tetragonal MgZr$_{2}$Ga$_{2}$ (P4/mbm, no. 127) by r2SCAN (remark: metallic, and in good metals electrons carry most of the heat) → K/μ 1.51, longitudinal wave velocity 5.76 km/s, v$_{t}$ 3.42 km/s, average sound speed v$_{avg}$ 3.78 km/s, Debye temperature T$_{D}$ 420 K, minimum lattice thermal conductivity κ$_{min}$ 0.97 W m⁻¹ K⁻¹
RbLaTeSe (R3m) by r2SCAN+rVV10 shifted to the HSE06 gap → real part of the refractive index at 589 nm with the electric field perpendicular to c 2.61, refractive index along the c axis at 589 nm 2.40
cubic RaSrInSbO$_{6}$ (F-43m, no. 216) by HSE06 → calculated lowest direct bandgap 2.65 eV, calculated band-gap energy (incl. SOC) 2.64 eV, calculated smallest same-k valence-to-conduction gap with SOC 2.64 eV
rhombohedral Yb$_{2}$(CN$_{2}$)$_{3}$ (R-3c, no. 167) by r2SCAN → average electron effective mass 28.00 m_e
Pr5B2C5 (P4/ncc) by r2SCAN → Pr 5d projected DOS at the Fermi level (states/eV per Pr atom) 0.57, B 2p projected DOS at the Fermi level (states/eV per B atom) 0.091, C 2p projected DOS at the Fermi level (states/eV per C atom) 0.14
orthorhombic CsPd$_{2}$F$_{5}$ (Imma, no. 74) by r2SCAN → K/μ 3.06, longitudinal wave velocity 3.27 km/s, v$_{t}$ 1.56 km/s, average sound speed v$_{avg}$ 1.75 km/s, Debye temperature T$_{D}$ 202 K, minimum lattice thermal conductivity κ$_{min}$ 0.53 W m⁻¹ K⁻¹
K2PbCdF6 (P21/c) by r2SCAN → electric field gradient (EFG) V$_{zz}$ at cadmium nuclei 1.36 ×10²¹ V/m², EFG asymmetry (Cd) 0.65
K2FeIO6 (Fm-3m) by r2SCAN → average on-site plus induced spin moment μ$_{s}$ per Fe 4.88 μ_B
Ca2MnZrO6 (P21/c) by r2SCAN+U → effective hole mass along a direction 12° from the a axis 6.7 m_e, effective mass of holes in the b direction 8.6 m_e, hole effective mass at 12° from the normal to the ab plane 12 m_e
monoclinic La$_{6}$RhAu$_{2}$C (P2$_{1}$/c, no. 14) by r2SCAN → intraband plasma frequency 1.82 eV, square root of the mean-square Fermi velocity 1.93 ×10⁵ m/s, ρ$_{0}$ × λ 31.0 ×10⁻¹⁶ Ω m², ω$_{p}$,min 1.72 eV, largest principal plasma frequency 1.93 eV, electrical resistivity times electron mean free path (ρ·λ) for transport along the best axis 28.8 ×10⁻¹⁶ Ω m²
hexagonal WMoMn$_{2}$P$_{4}$ (P-6m2, no. 187) by r2SCAN → R at λ = 450 nm 48 %, R at λ = 550 nm 49 %, R at λ = 633 nm 49 %, R at λ = 650 nm 49 %
C6H14N8NiO2 (P21/c) by HSE06 → calculated lowest direct bandgap 3.04 eV, calculated band-gap energy (incl. SOC) 2.88 eV
C7H9BO3 (P21/c) by r2SCAN+rVV10 → average volume per atom 8.4 Å3/atom
tetragonal Zr$_{4}$FeZn$_{3}$ (P4/mmm, no. 123) by r2SCAN → n(Zr 4d) per atom summed over filled states 3.4, centre of gravity of the occupied Zr 4d states with respect to the Fermi energy -1.83 eV, n(Fe 3d) per atom summed over filled states 6.9, centre of gravity of the occupied Fe 3d states with respect to the Fermi energy -1.80 eV, n(Zn 3d) per atom summed over filled states 9.9, centre of gravity of the occupied Zn 3d states with respect to the Fermi energy -7.28 eV
monoclinic KNiUS$_{4}$ (P2$_{1}$/m, no. 11) by r2SCAN → closest Ni–S contact distance 2.16 Å, closest U–S contact distance 2.59 Å, closest K–S contact distance 3.19 Å
rhombohedral Tl$_{2}$ZnSnBr$_{6}$ (R-3, no. 148) by r2SCAN+rVV10 shifted to the HSE06 gap → refractive index in the long-wavelength limit 2.27, high-frequency dielectric constant ε$_{∞}$ 5.16, real part of the complex refractive index at 589 nm 2.44, long-wavelength refractive-index anisotropy 0.081, birefringence at 589 nm 0.112, absorption threshold for vertical transitions at α = 1 μm⁻¹ 2.86 eV
tetragonal CaIr$_{4}$B$_{4}$ (P4$_{2}$/nmc, no. 137) by r2SCAN → R at λ = 450 nm 53 %, R at λ = 550 nm 51 %, R at λ = 633 nm 53 %, R at λ = 650 nm 53 %
Tl3LaTm2Te6 (C2/m) by r2SCAN+rVV10 → n-type DOS effective mass 3.0 m_e, N$_{c}$ at room temperature 1.3e+20 per cm³, E$_{CB2}$ − E$_{CB1}$ 0.00 eV, m$_{h}$ 0.25 m_e, valence band DOS mass 0.24 m_e, effective DOS N$_{v}$ (T = 300 K) 3e+18 per cm³
tetragonal RaMnAm$_{2}$S$_{5}$ (I4/mcm, no. 140) by r2SCAN → D(E$_{F}$) with spin-orbit interaction 0.87 per eV per atom
tetragonal PtAu$_{6}$Zn (I4/mmm, no. 139) by r2SCAN → interband ε$_{2}$ at 0.5 eV 76, interband ε$_{2}$ at 0.75 eV 18, interband ε$_{2}$ at 1 eV 6.9, interband ε$_{2}$ at 1.25 eV 7.9, interband ε$_{2}$ at 1.5 eV 13, interband ε$_{2}$ at 2 eV 13
tetragonal Fr$_{2}$InBr$_{5}$ (I4mm, no. 107) by r2SCAN+rVV10 → n(In 5s) per atom summed over filled states 0.9, centroid of the occupied In 5s PDOS (E$_{VBM}$ = 0) -5.40 eV, n(In 5p) per atom summed over filled states 1.5, n(Br 4p) per atom summed over filled states 5.5, centroid of the occupied Br 4p PDOS (E$_{VBM}$ = 0) -1.05 eV
La4Bi2SeS (Imma) by r2SCAN+rVV10 → formation energy per atom -1.79 eV per atom
monoclinic MgV$_{4}$Se$_{8}$ (C2/m, no. 12) by r2SCAN → average volume per atom 21.2 Å3/atom
triclinic C$_{12}$H$_{22}$Se$_{2}$Si$_{2}$ (P-1, no. 2) by r2SCAN+rVV10 shifted to the HSE06 gap → absorption threshold for vertical transitions at α = 1 μm⁻¹ 4.64 eV, calculated absorption threshold measured from the band-gap energy 0.13 eV, absorption threshold for vertical transitions at α = 10 μm⁻¹ 5.18 eV, direct optical absorption coefficient α at λ = 589 nm 0.00 per μm, maximum theoretical PV efficiency for a 0.5-micrometer-thick absorber (direct absorption only) 0.0 %
tetragonal Rb$_{2}$BaTa$_{2}$O$_{7}$ (I4/mmm, no. 139) by r2SCAN → formation energy per atom -2.97 eV per atom
Hf9InAl2 (P4/mmm) by r2SCAN → average volume per atom 20.6 Å3/atom
tetragonal LaMgCdGe$_{2}$ (I-4m2, no. 119) by r2SCAN → intraband plasma frequency 4.73 eV, square root of the mean-square Fermi velocity 6.80 ×10⁵ m/s, ρ$_{0}$ × λ 16.1 ×10⁻¹⁶ Ω m², ω$_{p}$,min 3.64 eV, largest principal plasma frequency 6.38 eV, electrical resistivity times electron mean free path (ρ·λ) for transport along the best axis 9.66 ×10⁻¹⁶ Ω m²
trigonal RbDyGeBr$_{6}$ (P312, no. 149) by r2SCAN+rVV10 shifted to the HSE06 gap (remark: 4f levels left out) → absorption threshold for vertical transitions at α = 1 μm⁻¹ 4.35 eV, calculated absorption threshold measured from the band-gap energy 0.00 eV, absorption threshold for vertical transitions at α = 10 μm⁻¹ 4.44 eV, direct optical absorption coefficient α at λ = 589 nm 0.00 per μm, maximum theoretical PV efficiency for a 0.5-micrometer-thick absorber (direct absorption only) 0.0 %
triclinic NaPr(SeO$_{4}$)$_{2}$ (P-1, no. 2) by r2SCAN → G-modulus 24.3 GPa, elastic modulus (E) 63.8 GPa, Poisson's ratio (μ) 0.31, D$_{calc}$ 4.37 g/cm3, bulk modulus 54.0 GPa, Ranganathan–Ostoja-Starzewski anisotropy index 1.8
cubic TaSn (P2$_{1}$3, no. 198) by r2SCAN → spectral position of the reflectivity minimum 410 nm, reflectivity at the bottom of the spectral dip 40 %
monoclinic LiAg$_{5}$Cl$_{6}$ (C2/m, no. 12) by r2SCAN → electric field gradient (EFG) V$_{zz}$ at lithium nuclei -0.021 ×10²¹ V/m², EFG asymmetry (Li) 0.28, absolute value of the nuclear quadrupole coupling constant of lithium 0.020 MHz, frequency of the uppermost Li NQR line 0.010 MHz
monoclinic Rb$_{3}$BiNp$_{2}$Te$_{6}$ (C2/m, no. 12) by r2SCAN+rVV10 → magnetization M 0.00 μB per atom